{"compound": "Al1 F3", "system": "lattice F atom given an initial recoil energy, 176-atom α-AlF3 supercell at 0 K, 2-fold Al-coordinated recoil atom, direction ≈ [-1010] + 3°, 78° to the nearest bond, b = 0.2 Å for the F atom 3.4 Å ahead, one trajectory, T_recoil = 20.6 eV", "method": "r²SCAN", "remark": "not checked against measurements", "excess energy of the relaxed damaged cell over the undamaged cell [eV]": 5.49}